Calculated properties

[r²SCAN] tetragonal Sr3Ru2O7 (remark: the magnetic order is undecided): largest site-resolved magnetic moment = 1.14 μ_B, magnetic polarization J = 0.30 T, absolute spin polarisation at the Fermi level = 84 %, min(E_non-FM) − E_FM = 0.0 meV per magnetic atom
[r2SCAN+U] Ti2VF9 in P2/m: largest site-resolved magnetic moment = 1.62 μ_B, magnetic polarization J = 0.00 T, min(E_non-FM) − E_FM = -10 meV per magnetic atom
[r2SCAN+rVV10] Eu2(PO4)Cl in R3m: largest site-resolved magnetic moment = 6.77 μ_B, magnetic polarization J = 1.31 T, min(E_non-FM) − E_FM = 5 meV per magnetic atom
[r²SCAN] MnSiO3 in Cc: largest site-resolved magnetic moment = 3.98 μ_B, magnetic polarization J = 0.00 T, min(E_non-FM) − E_FM = -48 meV per magnetic atom